Simulation summary

| formula | space group | system | method | relative change in the (001) interplanar spacing [%] |
|---|---|---|---|---|
| ordered Sn0.25Si0.75 | P-4m2, No. 115 | -0.75% biaxial strain in the (001) plane | DFT-r2SCAN | 0.574 |